When a Vac<sub>Ge</sub><sup>×</sup> center (site 2 of 2) in GeSi<sub>2</sub>N<sub>4</sub> in Pm (28-atom cell, from the pure elements) is calculated with LDA, the formation energy is 9.69 eV.